According to r2SCAN+U, monoclinic CoGeO3 (T = 300 K) has a frequency below which heat is carried in 100 nm grains (50%) of 87 cm-1 and a frequency below which heat is carried in 100 nm grains (90%) of 226 cm-1.
According to r2SCAN, Gd3AlCrS7 (P1) (T = 600 K) has a frequency below which heat is carried in 100 nm grains (50%) of 35 cm-1 and a frequency below which heat is carried in 100 nm grains (90%) of 89 cm-1.
According to r2SCAN, PrSc3(BO3)4 (C2/c) (at 300 K) has a frequency below which heat is carried in 100 nm grains (50%) of 104 cm-1 and a frequency below which heat is carried in 100 nm grains (90%) of 286 cm-1.
At the r2SCAN level, BaTe2O6 (Cmcm) (T = 300 K) shows a frequency below which heat is carried in 100 nm grains (50%) of 121 cm-1 and a frequency below which heat is carried in 100 nm grains (90%) of 458 cm-1.
At the r2SCAN level, Cu3NbSeS3 (R3m) (T = 300 K) shows a frequency below which heat is carried in 100 nm grains (50%) of 47 cm-1 and a frequency below which heat is carried in 100 nm grains (90%) of 73 cm-1.
At the r2SCAN level, BaAl2GeS6 (P1) (T = 300 K) shows a frequency below which heat is carried in 100 nm grains (50%) of 50 cm-1 and a frequency below which heat is carried in 100 nm grains (90%) of 228 cm-1.
According to r2SCAN+rVV10, Ag2MgGeSe4 (I-4) (at 300 K) has a frequency below which heat is carried in 100 nm grains (50%) of 36 cm-1 and a frequency below which heat is carried in 100 nm grains (90%) of 105 cm-1.
According to r2SCAN+rVV10, Ba2AuTe2F2 (P-4m2) (T = 300 K) has a frequency below which heat is carried in 100 nm grains (50%) of 32 cm-1 and a frequency below which heat is carried in 100 nm grains (90%) of 88 cm-1.
At the r2SCAN level, La3MnFeS7 (P6_3) (T = 300 K) shows a frequency below which heat is carried in 100 nm grains (50%) of 41 cm-1 and a frequency below which heat is carried in 100 nm grains (90%) of 117 cm-1.
At the r2SCAN level, Ba6Lu2W3O18 (R-3m) (at 300 K) shows a frequency below which heat is carried in 100 nm grains (50%) of 73 cm-1 and a frequency below which heat is carried in 100 nm grains (90%) of 296 cm-1.
At the r2SCAN level, YAgSe2 (P-421m) (at 300 K) shows a frequency below which heat is carried in 100 nm grains (50%) of 44 cm-1 and a frequency below which heat is carried in 100 nm grains (90%) of 155 cm-1.
According to r2SCAN, ordered Ba0.5Sr0.5TiN2 (P4mm) (T = 600 K) has a frequency below which heat is carried in 100 nm grains (50%) of 105 cm-1 and a frequency below which heat is carried in 100 nm grains (90%) of 532 cm-1.